{"formula": "C11H15N5O3", "sg": "P-1", "xc": "r²SCAN+rVV10 shifted to the HSE06 gap", "lowest photon energy with direct absorption coefficient α_dir ≥ 1 μm⁻¹ [eV]": 3.89, "calculated absorption threshold measured from the band-gap energy [eV]": 0.00, "lowest photon energy with direct absorption coefficient α_dir ≥ 10 μm⁻¹ [eV]": 3.90, "direct optical absorption coefficient α at λ = 589 nm [per μm]": 0.00, "ideal solar cell efficiency η (thickness L = 0.5 μm, direct absorption) [%]": 0.1}